First-principles data

silver dicyanamide (Cmcm, No. 63), [001] axis strained uniaxially by +1% | r2SCAN | strain-induced change in total energy: 0.147 meV atom⁻¹ | axial stress under uniaxial loading (tensile positive): 0.354 GPa
CuPt2AgAl4 (Cmmm) | r2SCAN | density of electronic states g(E) within roughly 0.2 eV on either side of the Fermi level: 0.236 states/eV per atom
Mg2Cu3Si (R-3m) | HSE06 (remark: doubtful: it includes the strain energy of another functional's geometry) | ΔH<sub>f</sub>: -0.21 eV atom⁻¹
Mg<sub>3</sub>Ni<sub>2</sub>In<sub>2</sub> intermetallic (R-3m, No. 166) | MACE-MPA-0 (machine-learned potential) | second-order elastic constant C<sub>44</sub>: 24.54 GPa | Poisson's ratio ν<sub>H</sub> in the Hill approximation: 0.299 | isotropic aggregate V<sub>P</sub>: 4.162 km s⁻¹ | transverse sound velocity v<sub>t</sub> of the polycrystalline aggregate: 2.230 km s⁻¹ | Debye temperature derived from elastic moduli: 282.4 K